{"formula": "A15 Mo3Ir", "xc": "BEEF-vdW", "softest optical mode frequency at q = 0 (negative if unstable) [cm-1]": 83.87}
{"formula": "low cristobalite (silica)", "case": "(100) biaxial strain, ε = +1%", "xc": "DFT-PBEsol", "softest optical mode frequency at q = 0 (negative if unstable) [cm-1]": 34.72}
{"formula": "BiNO2F6", "sg": "#65", "case": "under 3 GPa pressure", "xc": "SevenNet-l3i5+D3(BJ) (machine-learned potential)", "softest optical mode frequency at q = 0 (negative if unstable) [cm-1]": -49.12}
{"formula": "Sr2TaNbO7", "sg": "#8", "case": "(001) biaxial strain, ε = -1.5%", "xc": "DFT-r2SCAN", "softest optical mode frequency at q = 0 (negative if unstable) [cm-1]": 72.53, "average electronic part of the relative permittivity": 3.174, "isotropically averaged refractive index n(λ → ∞)": 1.782}